When an O atom (bonded to 3 In and 1 Zn; 3.39 Å from the defect) at interstitial H (charge -1; as a hydroxyl; nearest metals In at 2.5 Å, In at 2.5 Å, In at 2.6 Å, Zn at 2.9 Å and Ga at 3.1 Å) in InGaZnO$_{4}$ in the amorphous state is calculated with LAK on r²SCAN geometries (remark: such values missed their lab check; a learned potential made the glass; metals trap two of the electrons, and in HSE06 such forms are almost never as stable as charge +1; includes a lasting rearrangement of the glass), the ¹⁷O QCC (C_Q) is 4.15 MHz.